Computed values

| Compound | Functional | Remark | 0 K thermochemical threshold energy [eV] |
|---|---|---|---|
| gas-phase dissociative ionization e⁻ + HfH(NMe2)3 → HfH(NMe2)2⁺ + NMe2 + 2 e⁻ | r²SCAN-D4//ωB97X-D3(BJ) | not checked against measurements | 9.82 |
| gas-phase dissociative electron attachment e⁻ + SiMe3Et → SiMe3 + C2H5⁻ | B2GP-PLYP-D3(BJ)//ωB97X-D3(BJ) | not checked against measurements | 4.02 |
| gas-phase ion-pair formation e⁻ + Al(iPr)3 → Al(iPr)2⁺ + iPr⁻ + e⁻ | B2GP-PLYP-D3(BJ)//ωB97X-D3(BJ) | not checked against measurements | 9.20 |
| AsF2 + O⁺ + 2e⁻ channel in the electron ionization of gas-phase AsOF2 | PBE0-D3(BJ)//ωB97X-D3(BJ) | not checked against measurements | 17.19 |